At the PBEsol on HSE06 geometries level, the (V_Si–Zn_Si) defect complex in diamond cubic Si (Fd-3m, #227) (charge -1, spin 1/2, about Cs symmetry, nucleus: Si with 4 Si at 2.35 to 2.36 Å, 8.74 Å from the atom with the most spin, mean of 2 alike) shows a net unpaired spin inside the atomic Voronoi polyhedron of 0.018 electrons.

At the HSE06 hybrid DFT level, the (V_Si–V_C) defect complex in 4H-SiC (4H polytype, charge +1, spin 3/2, on the hexagonal site of C and the hexagonal site of Si, about C3v symmetry, nucleus: Si with 3 C at 1.86 to 1.87 Å, 3.27 Å from the atom with the most spin, mean of 3 alike) (remark: a state with opposed spins is lower; not HSE06's ground state) shows a net unpaired spin inside the atomic Voronoi polyhedron of 0.011 electrons and a local p-channel spin population (PAW-sphere projection) of 0.003 electrons.

At the DD-PBE0 on HSE06 geometries level, Cu_i in m-HfO2 (charge +2, spin 1/2, about Ci symmetry, nucleus: Hf with 7 O at 2.04 to 2.20 Å, 2.96 Å from the atom with the most spin, mean of 2 alike) shows a net unpaired spin inside the atomic Voronoi polyhedron of -0.003 electrons.